Within HSE06 ΔSCF on r2SCAN+rVV10 geometries, a Zn atom (in C2H5Zn; bonded to C, and to 2 O of the surface) of the adsorbed product of the step O-H* + ZnEt2 → O-ZnEt* + C2H6 on GaAs(110), with one OH on each top Ga and one H on each top As (coverage 0.74 per nm²) (remark: not checked against measurements; the surface is metastable, as it has a lower form; the product may have lower forms) is found to have a Zn 2p3/2 binding energy shift with respect to the Zn atom bonded to 2 C in ZnEt2 vapour of -2.24 eV.
A surface Zn atom (bonded to 3 O, and to N of the adsorbate; 1.0 Å below the adsorbate-free surface's top heavy atom) beside the adsorbed product of the step O-H* + Ta(NMe2)5 → O-Ta(NMe2)4* + HNMe2 on hydroxylated w-ZnO(0001) with a bridging OH coverage of 5.6 nm⁻² (adsorbed at an areal density of 0.92/nm²) was studied in HSE06 ΔSCF on r2SCAN+rVV10 geometries (remark: its lab check passed, but had no case like this; the slab has an unscreened polarization field; the slab's own field lowers the top's lines by roughly 0.2 eV against the substrate's; the product may have lower forms), where its E$_B$(Zn 2p3/2) − E$_B$(substrate Zn 2p3/2) equals 0.04 eV.
Within HSE06 ΔSCF on r2SCAN+rVV10 geometries, a Zn atom (bonded to 5 O and Sn of the surface) of the adsorbed product of the step O-H* + O-ZnEt* → (O)2Zn* + C2H6 (earlier: ZnEt2 binds at O-H and loses Et as C2H6) on hydroxylated rutile SnO$_2$(110) with 4.7 terminal and 4.7 bridging OH per nm² (adsorbed at an areal density of 0.78/nm²) (remark: not checked against measurements; the product may have lower forms) is found to have a Zn 2p3/2 binding energy shift with respect to the Zn atom bonded to 2 C in ZnEt2 vapour of -0.35 eV.
Within r2SCAN ΔSCF on r2SCAN+rVV10 geometries, a surface Zn atom (bonded to 3 S, and to Cl of the adsorbate; level with the adsorbate-free surface's top heavy atom) beside reacted SiCl4 (split into Cl3Si (on S and Zn) and Cl (on Zn)) on bare zinc-blende ZnS(110) (adsorbed at an areal density of 0.82/nm²) (remark: its lab check passed, but had no case like this; other products may be lower) is found to have an E$_B$(Zn 2p3/2) − E$_B$(substrate Zn 2p3/2) of -0.01 eV, a Zn 2p3/2 XPS shift due to initial-state effects, measured from the substrate's own peak of -0.31 eV and a final-state term of ΔE$_B$(Zn 2p3/2) relative to the substrate peak of 0.30 eV.
A Zn atom (in C2H5Zn; bonded to C, and to 2 O of the surface) of the adsorbed product of the step O-H* + ZnEt2 → O-ZnEt* + C2H6 on amorphous HfO$_2$ surface with OH at an areal density of 6.7 nm⁻² (adsorbed at an areal density of 0.84/nm²) was studied in HSE06 ΔSCF on r2SCAN+rVV10 geometries (remark: not checked against measurements; one small patch, and a learned potential made the glass; the product may have lower forms), where its Zn 2p3/2 binding energy shift with respect to the Zn atom bonded to 2 C in ZnEt2 vapour equals -1.87 eV.
Within PBEsol ΔSCF on r2SCAN+rVV10 geometries, a Zn atom (in C2H5Zn; bonded to C, and to 2 O of the surface) of reacted ZnEt2 (split into C2H5Zn (on O) and C2H5 (on Al)) on bare amorphous Al2O3 (coverage 0.90 per nm²) (remark: not checked against measurements; one small patch, and a learned potential made the glass; other products may be lower) is found to have a Zn 2p3/2 binding energy shift with respect to the Zn atom bonded to 2 C in ZnEt2 vapour of -0.66 eV.
Within r2SCAN ΔSCF on r2SCAN+rVV10 geometries, a surface Zn atom (bonded to 4 O; 2.6 Å below the adsorbate-free surface's top heavy atom) beside the adsorbed product of the step O-H* + O-AlEt2* → (O)2AlEt* + C2H6 (earlier: AlEt3 monomer binds at O-H and loses Et as C2H6) on amorphous InGaZnO$_4$ surface with OH at an areal density of 6.9 nm⁻² (adsorbed at an areal density of 0.86/nm²) (remark: its lab check passed, but had no case like this; one small patch, and a learned potential made the glass; the surface is metastable, as it has a lower form; the product may have lower forms) is found to have an E$_B$(Zn 2p3/2) − E$_B$(substrate Zn 2p3/2) of 0.11 eV, a Zn 2p3/2 XPS shift due to initial-state effects, measured from the substrate's own peak of -0.07 eV and a final-state term of ΔE$_B$(Zn 2p3/2) relative to the substrate peak of 0.18 eV.
Within PBEsol ΔSCF on r2SCAN+rVV10 geometries, a Zn atom (in C2H5Zn; bonded to C, and to 2 O of the surface) of the adsorbed product of the step ZnEt2 → ZnEt* + Et* on bare (110)-oriented surface of rutile-structured TiO$_2$ (adsorbed at an areal density of 0.87/nm²) (remark: not checked against measurements; the product may have lower forms) is found to have a Zn 2p3/2 binding energy shift with respect to the Zn atom bonded to 2 C in ZnEt2 vapour of -0.77 eV.
A Zn atom (in C2H5Zn; bonded to C, and to 3 Pd of the surface) of the adsorbed product of the step ZnEt2 → ZnEt* + Et* on adsorbate-free Pd (111) facet (adsorbed at an areal density of 0.95/nm²) was studied in r2SCAN ΔSCF on r2SCAN+rVV10 geometries (remark: not checked against measurements; the product may have lower forms), where its work-function-corrected Zn 2p3/2 core-level shift relative to Zn bonded to 2 C in gaseous ZnEt2 (adsorbate-free surface Φ added) equals -2.42 eV, its initial-state part of the Zn 2p3/2 shift (relative to Zn bonded to 2 C in gaseous ZnEt2, after adding the adsorbate-free surface's work function) equals 0.58 eV and its final-state (screening) part of the Zn 2p3/2 shift (relative to Zn bonded to 2 C in gaseous ZnEt2, after adding the adsorbate-free surface's work function) equals -3.00 eV.